DFT results

Formula  Space group  Theory  Remark  Energy of mixing from Ir4Cd3Si and Ir4Mg3Si in the I4/mmm structure [meV/atom]
Ir4MgCd2Si  Amm2  r²SCAN+SOC  doubtful: it includes the strain energy of another functional's geometry  -9.589